Simulation summary

* F-terminated β-Ga$_{2}$O$_{3}$(010) (11.6 F/nm²), ligand transfer F* + SiHCl(CH3)2 → Cl* + SiHF(CH3)2, which hands Cl to a top Ga atom (originally bonded to 3 F and 2 O), 1.37 nm² cell: HSE06-D3(BJ)//r2SCAN+rVV10 (remark: not checked against measurements; the surface is metastable, as it has a lower form) most strongly bound state energy found, relative to the isolated reactants -1.83 eV
* α-AlF3(01-12) at its fivefold site, ligand transfer F* + AlCl(CH3)2 → CH3* + AlFCl(CH3), which hands CH3 to a top Al atom (originally bonded to 5 F), 1.92 nm² cell: HSE06-D3(BJ)//r2SCAN+rVV10 (remark: not checked against measurements) most strongly bound state energy found, relative to the isolated reactants -2.07 eV, ΔE (most strongly bound state found → separated products) 2.96 eV
* InF3(01-12), ligand transfer F* + SiCl2(CH3)2 → Cl* + SiFCl(CH3)2, which hands Cl to a top In atom (originally bonded to 6 F), 1.17 nm² cell: r2SCAN+rVV10 (remark: not checked against measurements) most strongly bound state energy found, relative to the isolated reactants -1.46 eV, ΔE (most strongly bound state found → separated products) 0.67 eV